formula	symmetry	functional	result
Sc3InS	Pnma	DFT (r2SCAN)	electrons per atom (filled shells, Sc 3d) 1.9; band centre from the Fermi level (filled shells, Sc 3d) -1.91 eV; electrons per atom (filled shells, In 5s) 1.3; band centre from the Fermi level (filled shells, In 5s) -5.82 eV; electrons per atom (filled shells, In 5p) 2.8; band centre from the Fermi level (filled shells, In 5p) -1.85 eV
PdPtGe2	P-3m1	DFT (r2SCAN)	electrons per atom (filled shells, Pd 4d) 9.2; band centre from the Fermi level (filled shells, Pd 4d) -3.87 eV; electrons per atom (filled shells, Pt 5d) 8.9; band centre from the Fermi level (filled shells, Pt 5d) -4.20 eV; electrons per atom (filled shells, Ge 4s) 1.5; band centre from the Fermi level (filled shells, Ge 4s) -8.95 eV
Y5As4S	I4/m	DFT (r2SCAN)	electrons per atom (filled shells, Y 4d) 2.0; electrons per atom (filled shells, As 4s) 1.5; band centre from the Fermi level (filled shells, As 4s) -11.10 eV; electrons per atom (filled shells, As 4p) 4.0; band centre from the Fermi level (filled shells, As 4p) -3.00 eV; electrons per atom (filled shells, S 3p) 4.7
MgCoCr4O8	I-4m2	r²SCAN+U	electrons per atom (filled shells, Co 3d) 7.2; band centre from the valence band top (filled shells, Co 3d) -2.86 eV; electrons per atom (filled shells, Cr 3d) 4.1; band centre from the valence band top (filled shells, Cr 3d) -2.20 eV; electrons per atom (filled shells, O 2p) 5.1; band centre from the valence band top (filled shells, O 2p) -3.73 eV
BaAcCrO4	I4mm	r²SCAN+U	electrons per atom (filled shells, Ac 5f) 0.4; band centre from the valence band top (filled shells, Ac 5f) -2.63 eV; electrons per atom (filled shells, O 2p) 5.0; band centre from the valence band top (filled shells, O 2p) -2.46 eV
RbCaMnI5	C2/c	r²SCAN+U+rVV10	electrons per atom (filled shells, Rb 4p) 6.0; band centre from the valence band top (filled shells, Rb 4p) -9.85 eV; electrons per atom (filled shells, Mn 3d) 5.3; band centre from the valence band top (filled shells, Mn 3d) -3.52 eV; electrons per atom (filled shells, I 5p) 5.7; band centre from the valence band top (filled shells, I 5p) -1.20 eV
C30H22Cl2N2O4Pt	P-1	r²SCAN+rVV10	electrons per atom (filled shells, C 2p) 2.7; band centre from the valence band top (filled shells, C 2p) -5.32 eV; electrons per atom (filled shells, O 2p) 4.3; band centre from the valence band top (filled shells, O 2p) -4.75 eV; electrons per atom (filled shells, Cl 3p) 5.5; band centre from the valence band top (filled shells, Cl 3p) -2.31 eV
Ni3Cr10O18	P-3	r²SCAN+U	electrons per atom (filled shells, Ni 3d) 8.2; band centre from the valence band top (filled shells, Ni 3d) -3.20 eV; electrons per atom (filled shells, Cr 3d) 4.1; band centre from the valence band top (filled shells, Cr 3d) -2.38 eV; electrons per atom (filled shells, O 2p) 5.0; band centre from the valence band top (filled shells, O 2p) -3.74 eV